Formula; Space group; System; Method; Remark; Result
HF* → F* + H* on Al-terminated Al3Ta(110); -; -; harmonic transition-state theory on rev-vdW-DF2; this method missed its lab check on barriers; "lg(k_fwd/s⁻¹) at 200 °C 11.6; lg(k_fwd/s⁻¹) at 300 °C 11.6; lg(k_fwd/s⁻¹) at 400 °C 11.6; log10 k_b (s⁻¹ per site, unit coverages) at 300 °C 1.0; common logarithm of the reaction probability per molecule striking the surface from the gas at 300 °C -0.2"
TiO2 glass; -; reaction Ti-O + HF → Ti-F + H-O of one molecule with one Ti-O bond, one scissile bond of 1.88 Å selected for a low-lying transition state, with 6 O around the target Ti and 3 Ti around the leaving O, whose other bonds are at 94° and 131° to it; PBE0-D3(BJ) on r2SCAN+rVV10 geometries; "a learned potential made the glass; the attacked bond doesn't fully break"; calculated cell bandgap at the Γ point after the reaction 4.96 eV
an extra Zn atom in amorphous SiO2 of low density; -; charge +2, Fermi level at mid-gap, mean over cells' lowest sites; DD-PBE0 on r2SCAN geometries; "not checked against measurements; the glass is a bond-switching model"; solution energy relative to a free zinc atom 0.24 eV
bare CoSi2(111), ending in a Si-Co-Si trilayer; -; C atom (bonded to F, and to 3 Si of the surface) of intact adsorbed CF, coverage 0.91 per nm²; RPBE ΔSCF on r2SCAN+rVV10 geometries; "not checked against measurements; at best metastable, as a reacted form is lower; a bond of the surface opens"; work-function-corrected C 1s binding energy shift vs. C with 4 bonded H neighbours in CH4 vapour (Φ of the adsorbate-free surface added) -1.15 eV
CuAl2 (copper dialuminide); I4/mcm; Fe_Cu; RPBE on r2SCAN geometries; not checked against measurements; dissolution energy of Fe with elemental bulk Fe and Cu as reference states -0.14 eV
Ce-doped monoclinic ZrO2 (P21/c) with 6.25% of cation sites substituted; -; in-plane lattice fixed to the polar phase's (111) plane at -3% biaxial strain, most stable orientation of this phase, one Zr30Ce2O64 special quasirandom structure; HSE06 on r2SCAN+rVV10 geometries; not checked against measurements; "highest occupied state relative to that of the polar Pca2_1 film (anion alignment) -0.09 eV; lowest unoccupied level relative to that of the polar Pca21 film, aligned at the anions -0.08 eV"
Ge (Fd-3m) with Tl on 1.56% of the Ge sites (6.8×10²⁰ cm⁻³); -; periodic array of neutral dopants, at the undoped r2SCAN lattice, no spin-orbit coupling, conduction band edge taken at L; HSE06 on r2SCAN geometries; not checked against measurements; number of free holes per dopant atom 1
protolytic elimination of HCl from ZnCl2 + HCOOH to form Zn(HCOO)Cl in the gas phase; -; -; CCSD(T)//ωB97X-D3(BJ); "the same calculation in ωB97M-V missed its lab check on activation energies; the saddle lies below the separated products; its basis overbinds saddles with such heavy atoms, so the barrier is probably too low"; ΔH‡ (298 K, singlet path, vs. separated reactants) 3.7 kJ/mol
MoO2Cl2* dissociation to MoOCl2* + O* on Cl/Mo(110) with 8.0 Cl atoms/nm²; -; supercell area of 1.12 nm²; harmonic transition-state theory on r2SCAN+rVV10//rev-vdW-DF2; "the same calculation in rev-vdW-DF2 missed its lab check on clean surfaces' barriers; the layer rearranges into a higher form than its reference, and a lower one may exist; the saddle has no imaginary mode on a rigid slab; may be too fast, as any rise to the separated fragments isn't counted"; "lg(k_fwd/s⁻¹) at 200 °C 2.8; lg(k_fwd/s⁻¹) at 300 °C 4.5; lg(k_fwd/s⁻¹) at 400 °C 5.7"
isolated Na atom on substrate-free 1H-MoS2 single layer with two side-by-side through-thickness S divacancies; -; -; r2SCAN+rVV10; not checked against measurements; through-plane migration barrier across the sheet from the landing site 3.82 eV
NMe3 adsorbed on amorphous Si2N2O with 1.7 NH2, 3.4 OH and 3.4 NH per nm²; -; molecularly adsorbed at 0.85 per nm²; rev-vdW-DF2//r2SCAN+rVV10; "not checked against measurements; one small patch, and a learned potential made the glass; the surface is metastable, as it has a lower form"; adsorption energy (negative if bound) -0.61 eV
trimethylsilylated α-cristobalite SiO2(101) with 2.4 OSiMe3 and 2.4 OH per nm²; -; etch step (*O)Si(CH3)3 + HF(g) + MeOH(g) → (*O)SiF(CH3)2 + CH3OH(g) + CH4(g) (HF replacing CH3, with MeOH as the proton's relay), 1.63 nm² supercell; r2SCAN+rVV10; -; length of the Si–F bond formed in the reaction, in the product geometry 1.60 angstrom
bare Co(0001) versus amorphous SiO2 with 4.1 OH per nm²; -; initial uptake of MoOCl4 with no inhibitor, precursor at 10 Pa; transition-state theory on r2SCAN+rVV10 (no better than guessing on published processes); "this method missed its lab check on sticking probabilities; first steps on ideal surfaces, not a film's selectivity; one patch of a glass that a learned potential made; the slab has a lower form; this approach missed its lab check on selectivity; uptake on Co(0001) may be too high"; "log10 of the Co(0001)/SiO2 uptake rate ratio at 250 °C 1.2; log10 of the Co(0001)/SiO2 uptake rate ratio at 400 °C 1.8; log10 of the Co(0001)/SiO2 uptake rate ratio at 550 °C 2.3"
an α-In2Se3-type monolayer of Ga2S3; -; at -2% biaxial strain, in a form with sixfold metals and the middle anion centred (AbCaB), on the polar form's lattice; DFT-r2SCAN; not checked against measurements; relative energy (polar phase set to zero) 394.39 meV per 5-atom cell
gaseous Hf(NCO)2; -; name: bis(isocyanato)hafnium; CCSD(T)//ωB97X-D3(BJ); not checked against measurements; "vertical IP 7.76 eV; IE_ad 7.27 eV; vertical electron affinity 1.07 eV; AEA 1.29 eV; E(neutral) − E(anion) at the anion's equilibrium geometry 1.65 eV"
amorphous In-Ga-Zn-O (In:Ga:Zn = 2:2:1); -; "Zn atom (bonded to 4 O; 3.74 Å from the defect) at interstitial H (charge -1; as a hydroxyl; nearest metals Zn at 2.5 Å, Ga at 2.5 Å, In at 2.8 Å, Zn at 2.8 Å and In at 3.0 Å)"; LAK on r2SCAN geometries; "such values missed their lab check; a learned potential made the glass; metals trap two of the electrons, and in HSE06 such forms are almost never as stable as charge +1"; ⁶⁷Zn NQCC (C_Q) -16.5 MHz